| formula | case | method | on-site force constant of W along the softest direction [eV/Å²] | intermediate principal on-site spring constant k_mid of tungsten [eV/Å²] | on-site force constant of W along the stiffest direction [eV/Å²] |
|---|---|---|---|---|---|
| rutile germanium(IV) oxide | W replacing Ge, charge +2 | DFT (r2SCAN) | 28.2 | 38.2 | 51.4 |